At the HSE06 level, LuH2Se2Cl (P21/m) shows a density of 4.758 g/cm³, a mean distance to the nearest neighbour of 1.881 Å, a lattice constant a of 8.074 Å, a lattice constant b of 3.881 Å, a lattice constant c of 8.507 Å and a mean distance from the Se site to its first shell of neighbours of 1.466 Å.

According to PET-OMAD-S (machine-learned potential), BeAl2SiN4 (I-42m) has a lowest optical phonon at the zone centre (negative if imaginary) of 364.9 cm⁻¹, a mean lattice thermal conductivity at 300 K of 113.4 W/(m K), a lattice thermal conductivity across the c axis at 300 K of 111.2 W/(m K), a lattice thermal conductivity along the c axis at 300 K of 117.7 W/(m K) and a mean lattice thermal conductivity at 300 K with a single isotope of each element of 114.7 W/(m K).